First-principles data

| Compound | Symmetry | Functional | Result |
|---|---|---|---|
| rhombohedral W$_{13}$Ti$_3$ | R$\bar{3}$m | Meep, on r²SCAN | contrast for dense lines and spaces on the mask 89.6 %; two-pitch best-focus delta of the mask 11.8 nm |
| monoclinic Sc$_4$SbTe$_4$ | C2/m | Meep, on r²SCAN+rVV10 | WGP ER (λ = 193 nm) 22.7 dB; transmittance of the wire-grid polariser at a wavelength of 193 nm 28 % |
| monoclinic ZnIrY$_2$ | P2$_1$/m | DFT (r2SCAN) | V/N 22.3 Å3/atom |
| orthorhombic MgSrBaP$_2$ | Cmc2$_1$ | hybrid DFT (HSE06) | calculated band gap 1.64 eV |